Q: What does rev-vdW-DF2 give for the reaction Ti(CH3)2(Cp)* → Ti(CH3)(Cp)* + CH3* on Si/Ti-terminated Ti5Si3(0001) (remark: the program warned about an electronic state; the barrier may be far too high, as the path may not begin at the reactant's lowest pose)?
A: The Ti-C distance in the transition state (breaking bond) is 2.78 Å, the magnitude of the transition state's imaginary frequency (rigid slab) is 63 cm-1, the net Bader charge on the adsorbate in the transition state is -1.27 e and the zero-point correction to the forward barrier is 0.00 eV.